Simulation summary

Task: estimate the PBEsol+DMFT result for Fe₇GaAl₄(101̄0) surface [P3̄m1] (3.5-Å-thick slab).
Answer: computed band gap E_g 0.00 eV

Task: estimate the r2SCAN result for HfPdAgIn(110) surface [F4̄3m] (4.7-Å-thick slab).
Answer: surface energy 1.24 J/m^2

Task: estimate the PBEsol result for Zr₄CN [I4₁md].
Answer: DOS within ~0.4 eV of E_F 0.609 states/eV per atom, Voigt–Reuss–Hill shear modulus 92.02 GPa, E_Hill 235.0 GPa, C11 332.9 GPa, C12 87.18 GPa and C13 101.2 GPa

Q: What does r2SCAN give for Ba₂Pt [R3̄m]?
A: The mean atomic volume is 46.0 Å³/atom.

Task: estimate the r2SCAN result for the (100) surface of GdScGe [I4/mmm] (4.2 Å film) (remark: doubtful).
Answer: DOS within ~0.2 eV of E_F 0.661 states/eV per atom and degree of spin polarisation around E_F 74.23 %

Task: estimate the r2SCAN result for rubidium(001) surface [I4/mmm] (5.3-Å-thick slab).
Answer: surface energy 0.10 J/m^2

Q: What does PET-MAD-S 1.6 (machine-learned potential) give for V4AuAsN2 [P-6m2]?
A: The Voigt–Reuss–Hill shear modulus is 69.69 GPa, the E_Hill is 185.2 GPa, the C11 is 234.9 GPa, the C12 is 116.6 GPa, the C13 is 165.7 GPa and the C33 is 300.8 GPa.

Task: estimate the PBEsol result for TiMoSi [Pnma].
Answer: DOS within ~0.4 eV of E_F 0.520 states/eV per atom

Q: What does r2SCAN give for HfTiPt₃ [Cmcm]?
A: The Ti–neighbour distance averaged over the 14 closest atoms is 2.987 Å.

Task: estimate the r2SCAN result for Sn₃Sb₂Se₆ [P3̄1m].
Answer: computed band gap E_g 0.00 eV

Task: estimate the HSE12 result for La₃Li₃Bi₄ [I4̄3d].
Answer: computed band gap E_g 0.80 eV

Q: What does r2SCAN give for CoPt₂Cu₄ [P1] (remark: doubtful: it includes the strain energy of another functional's geometry)?
A: The mixing enthalpy with respect to R3 Pt₃Cu₄ and R3 Co₃Cu₄ is -33.30 meV/atom.

Task: estimate the PBEsol result for a neutral vacancy on the Au sublattice (11-fold site) in Au₄AgCu₂ [Pbam] (28 atoms per supercell, pure elements as reference).
Answer: formation energy 1.21 eV

Q: What does v2-sregTM give for the (100) surface of ZrGaSe [P4/nmm] (7.3 Å film)?
A: The vacuum work function is 4.45 eV.

Task: estimate the r2SCAN+D3(BJ) result for Cu incorporated on the Zn sublattice in AgZn₂InS₄ [I4̄2m] (substituted fraction x = 1/10).
Answer: net μ_spin per cell 1 μ_B and maximum site-projected spin moment 0.331 μ_B

Task: estimate the HISS+SOC result for marcasite-type platinum dibismuthide(100) surface (11.2-Å-thick slab) (remark: doubtful: it includes the strain energy of another functional's geometry).
Answer: surface energy 1.00 J/m^2